Simulation summary

With r²SCAN, we obtain for Cu5Zn (C2/m) an electrons per atom (filled shells, Cu 3d) of 9.8, a band centre from the Fermi level (filled shells, Cu 3d) of -3.16 eV, an electrons per atom (filled shells, Zn 3d) of 10 and a band centre from the Fermi level (filled shells, Zn 3d) of -7.74 eV. With r²SCAN, we obtain for EuIrSi3 (I4mm) an electrons per atom (filled shells, Si 3p) of 2.6 and a band centre from the Fermi level (filled shells, Si 3p) of -3.91 eV. Calculations on MgHg2Cd2Se5 (I-4m2) with r2SCAN+rVV10 yield an electrons per atom (filled shells, Hg 5d) of 10, a band centre from the valence band top (filled shells, Hg 5d) of -6.40 eV, an electrons per atom (filled shells, Cd 4d) of 10, a band centre from the valence band top (filled shells, Cd 4d) of -8.07 eV, an electrons per atom (filled shells, Se 4p) of 5.1 and a band centre from the valence band top (filled shells, Se 4p) of -2.23 eV. Calculations on Ca6Ge2Pd (P-62m) with r²SCAN yield an electrons per atom (filled shells, Pd 4d) of 9.7, a band centre from the Fermi level (filled shells, Pd 4d) of -2.91 eV, an electrons per atom (filled shells, Ge 4s) of 1.8, a band centre from the Fermi level (filled shells, Ge 4s) of -7.63 eV, an electrons per atom (filled shells, Ge 4p) of 4.3 and a band centre from the Fermi level (filled shells, Ge 4p) of -1.28 eV.